hexagonal Ca$_2$Pt$_6$Ge$_3$ (space group P-62m, hexagonal) | DFT-r2SCAN | electronic density of states N(E$_F$) with SO coupling: 0.38 per eV per atom
orthorhombic WRhIr$_2$ (space group Amm2, orthorhombic) | DFT-r2SCAN | electronic density of states N(E$_F$) with SO coupling: 0.59 per eV per atom | cohesive energy with SOC: 6.75 eV per atom
monoclinic Th$_4$OsRhTe$_2$ (space group P2/m, monoclinic) | r2SCAN+rVV10 | electronic density of states N(E$_F$) with SO coupling: 0.55 per eV per atom
monoclinic Y$_4$GeTeS$_2$ (space group P2/m, monoclinic) | DFT-r2SCAN | electronic density of states N(E$_F$) with SO coupling: 0.32 per eV per atom
orthorhombic UWC$_2$ (space group Pnma, orthorhombic) | DFT-r2SCAN | electronic density of states N(E$_F$) with SO coupling: 0.70 per eV per atom
orthorhombic LaIrPt (space group Imma, orthorhombic) | DFT-r2SCAN | electronic density of states N(E$_F$) with SO coupling: 0.18 per eV per atom | cohesive energy with SOC: 6.05 eV per atom
monoclinic Ba$_3$Pt$_4$In$_7$ (space group C2/m, monoclinic) | DFT-r2SCAN | electronic density of states N(E$_F$) with SO coupling: 0.42 per eV per atom
orthorhombic La$_2$NiBi (space group Pnma, orthorhombic) | r2SCAN+rVV10 | electronic density of states N(E$_F$) with SO coupling: 0.22 per eV per atom
monoclinic Ca$_6$Pt$_3$Ag (space group P2$_1$/m, monoclinic) | DFT-r2SCAN | electronic density of states N(E$_F$) with SO coupling: 0.47 per eV per atom
rhombohedral LaRh$_2$Ir (space group R-3m, rhombohedral) | DFT-r2SCAN | electronic density of states N(E$_F$) with SO coupling: 0.88 per eV per atom | cohesive energy with SOC: 5.72 eV per atom
tetragonal ScPd$_2$Pt (space group P4/mmm, tetragonal) | DFT-r2SCAN | electronic density of states N(E$_F$) with SO coupling: 0.62 per eV per atom
orthorhombic Ti$_5$Ru$_6$Sb (space group Immm, orthorhombic) | DFT-r2SCAN | electronic density of states N(E$_F$) with SO coupling: 0.24 per eV per atom
monoclinic Rb$_3$Pu$_2$HfS$_6$ (space group C2/m, monoclinic) | r2SCAN+rVV10 | electronic density of states N(E$_F$) with SO coupling: 0.50 per eV per atom
tetragonal HfZr$_2$Si$_2$ (space group P4/mbm, tetragonal) | DFT-r2SCAN | electronic density of states N(E$_F$) with SO coupling: 0.73 per eV per atom | cohesive energy with SOC: 6.21 eV per atom
monoclinic Ba$_4$Au$_2$Zn (space group Cm, monoclinic) | DFT-r2SCAN | electronic density of states N(E$_F$) with SO coupling: 0.77 per eV per atom
tetragonal Li$_2$Mg$_3$Pt$_2$Ga (space group P-4m2, tetragonal) | DFT-r2SCAN | electronic density of states N(E$_F$) with SO coupling: 0.32 per eV per atom
FePt4 (space group C2) | DFT-r2SCAN | electronic density of states N(E$_F$) with SO coupling: 0.66 per eV per atom | cohesive energy with SOC: 5.19 eV per atom
ScMgAuIn (space group F-43m) | DFT-r2SCAN | electronic density of states N(E$_F$) with SO coupling: 0.32 per eV per atom
tetragonal HfZr$_4$TiSi$_4$ (space group P4/m, tetragonal) | DFT-r2SCAN | electronic density of states N(E$_F$) with SO coupling: 0.57 per eV per atom | cohesive energy with SOC: 6.06 eV per atom
cubic TaFeCoIn (space group F-43m, cubic) | DFT-r2SCAN | electronic density of states N(E$_F$) with SO coupling: 0.35 per eV per atom
monoclinic Ti$_2$TaRh$_3$ (space group P2/m, monoclinic) | DFT-r2SCAN | electronic density of states N(E$_F$) with SO coupling: 0.87 per eV per atom | cohesive energy with SOC: 6.11 eV per atom
orthorhombic Ba$_3$BiAs$_4$ (space group Immm, orthorhombic) | r2SCAN+rVV10 | electronic density of states N(E$_F$) with SO coupling: 0.42 per eV per atom
tetragonal MoPt$_{12}$Cu$_3$ (space group P4/mmm, tetragonal) | DFT-r2SCAN | electronic density of states N(E$_F$) with SO coupling: 0.82 per eV per atom
tetragonal Y$_2$MgCBi (space group P4/mmm, tetragonal) | DFT-r2SCAN | electronic density of states N(E$_F$) with SO coupling: 0.34 per eV per atom